Computed values

a-SiO2 with an OH site density of 4.1 sites/nm², MoOF4 adsorbed on a full inhibitor layer of acetic acid (bound by AcOH + OH* → C2H3O2* + H2O; 3.4 per nm²), 1.45 nm² cell / rev-vdW-DF2//r2SCAN+rVV10 (remark: not checked against measurements; one patch of a glass that a learned potential made; the slab has a lower form) / E_ads of the molecule (negative = bound) -0.87 eV